Simulation summary

crystal & case & method & remark & E$_{seg}$(Ga) vs. slab center, negative means segregation is favored [eV per Ga] \\
\hline
a free-standing (001) film of 6 cation layers cut from polar orthorhombic (Pca21) ZrO2 & polar axis c, 1×2 cell, with 2 × (OH⁻ added on the positive face and H⁺ added on the negative face), doped with 2 Ga for Zr and 1 O vacancy per 53 Å² cell, dopants in the outermost cation layer at the polarization's negative face & r2SCAN+rVV10 & this method missed its lab check; the doped film is only metastable with the dopants in the middle; includes a rearrangement of a face with the dopants in the middle & -0.812 \\
a free-standing (-111) film of 6 cation layers cut from monoclinic (P21/c) Hf0.5Zr0.5O2 & Hf and Zr in alternate planes, bare, doped with 2 Ga for Hf and 1 O vacancy per 44 Å² cell, dopants in the second cation layer & one-shot HSE06 on r2SCAN+rVV10 orbitals and geometries & the same calculation in r2SCAN+rVV10 missed its lab check; includes a move of the O vacancy to the surface & -0.238 \\